Calculated properties

Q: What does BLYP give for alpha-MoB2 (space group P6/mmm) (-2% biaxial strain in the (0001) plane) (remark: without LO-TO splitting)?
A: The highest optical phonon frequency at Γ is 865 cm⁻¹.

Task: estimate the CHGNet 0.3.0 (machine-learned potential) result for hcp Pd (space group P63/mmc) (remark: without LO-TO splitting).
Answer: highest optical phonon frequency at Γ 173 cm⁻¹

Q: What does PET-OMat-S (machine-learned potential) give for a nanosheet of Ge$_2$SSe (remark: without LO-TO splitting)?
A: The highest optical phonon frequency at Γ is 299 cm⁻¹.

Task: estimate the LDA result for gallium aluminum antimonide (GaAlSb$_2$) (space group P3m1) (+0.5% uniaxial strain parallel to [1$\bar{1}$00]) (remark: without LO-TO splitting).
Answer: highest optical phonon frequency at Γ 320 cm⁻¹

Q: What does PET-OMat-S (machine-learned potential) give for MnSnO$_3$ (manganese metastannate) (space group R3c) (remark: without LO-TO splitting)?
A: The highest optical phonon frequency at Γ is 628 cm⁻¹.

Task: estimate the LDA result for Al4P2AsSb (space group Pmm2) (-3% biaxial strain in the (010) plane) (remark: without LO-TO splitting).
Answer: highest optical phonon frequency at Γ 439 cm⁻¹

Q: What does rVV10 give for molybdenum platinum telluride (MoPtTe$_4$) (space group P$\bar{6}$m2) (remark: without LO-TO splitting)?
A: The highest optical phonon frequency at Γ is 253 cm⁻¹.

Q: What does PET-OMat-S (machine-learned potential) give for intermetallic RuNiCu$_2$ (space group Cm) (remark: without LO-TO splitting)?
A: The highest optical phonon frequency at Γ is 271 cm⁻¹.

Task: estimate the PET-MAD-S 1.6 (machine-learned potential) result for silver sulfide (AgS) (space group F$\bar{4}$3m) (remark: without LO-TO splitting).
Answer: highest optical phonon frequency at Γ 217 cm⁻¹

Q: What does PBE give for mercury zinc telluride (HgZnTe$_2$) (space group R3m) (+3.6% equibiaxial strain in (11$\bar{2}$0), other strain components zero) (remark: without LO-TO splitting)?
A: The highest optical phonon frequency at Γ is 143 cm⁻¹.

Q: What does optB88-vdW give for B2 NbRu (space group Pm$\bar{3}$m) (remark: without LO-TO splitting)?
A: The highest optical phonon frequency at Γ is 111 cm⁻¹.

Q: What does EAM (force field) give for L10 PtPd (-1.5% equibiaxial strain in (001), other strain components zero) (remark: without LO-TO splitting)?
A: The highest optical phonon frequency at Γ is 207 cm⁻¹.